Calculated properties

We ran DFT-HSE06 on Sc at an interstitial site in diamond cubic silicon (space group Fd$\bar{3}$m) (charge +2, spin 1/2, about C3v symmetry, nucleus: Si with 4 Si at 2.33 to 2.35 Å, 4.82 Å from the atom with the most spin) (remark: the isotropic part lacks core polarization) and found that its ²⁹Si A-tensor principal component of least magnitude is -19.0 MHz, its ²⁹Si hyperfine parameter A$_2$ (principal values ordered by magnitude) is -19.1 MHz and its largest-magnitude principal component of A(²⁹Si) is -19.1 MHz.

We ran DFT-HSE06 on F at an interstitial site neighboring a substitutional Sn impurity at the Si site in α-quartz silicon dioxide (space group P3$_2$21) (charge 0, spin 1/2, about C1 symmetry, nucleus: Si with 4 O at 1.59 to 1.68 Å, 1.68 Å from the atom with the most spin) (remark: HSE06, which gave the structure, may spread the hole too far; the isotropic part lacks core polarization) and found that its ²⁹Si A-tensor principal component of least magnitude is 22.7 MHz, its ²⁹Si hyperfine parameter A$_2$ (principal values ordered by magnitude) is 24.0 MHz and its largest-magnitude principal component of A(²⁹Si) is 25.1 MHz.

We ran DFT-HSE06 on Sb on Si's site in β-Si3N4 (space group P63/m) (charge 0, spin 1/2, about Cs symmetry, nucleus: Si with 4 N at 1.71 to 1.74 Å, 5.89 Å from the atom with the most spin, mean of 2 alike) (remark: this charge is never the stable one; the isotropic part lacks core polarization) and found that its ²⁹Si A-tensor principal component of least magnitude is -6.95 MHz, its ²⁹Si hyperfine parameter A$_2$ (principal values ordered by magnitude) is -6.98 MHz and its largest-magnitude principal component of A(²⁹Si) is -8.46 MHz.

We ran DFT-HSE06 on B on C's site in 4H-SiC (space group P63mc) (4H polytype, charge 0, spin 1/2, on the quasi-cubic site of C, about C1 symmetry, nucleus: Si with 3 C at 1.89 to 1.90 Å and 1 B at 1.92 Å, 1.92 Å from the atom with the most spin, mean of 2 alike) (remark: the isotropic part lacks core polarization) and found that its ²⁹Si A-tensor principal component of least magnitude is 20.2 MHz, its ²⁹Si hyperfine parameter A$_2$ (principal values ordered by magnitude) is 20.7 MHz and its largest-magnitude principal component of A(²⁹Si) is 21.5 MHz.